When an O atom (neighbours Ga at 1.82 Å (which has 4 O), Ga at 1.83 Å (4 O), Zn at 2.00 Å (4 O)) in amorphous InGaZnO4 (cooled at 3 K/ps) (defect-free, quenched sample 7) is calculated with r2SCAN ΔSCF (remark: not checked against measurements; a learned potential made the glass), the core-level O 1s binding-energy shift (relative to its element's mean in the defect-free film) is 0.51 eV.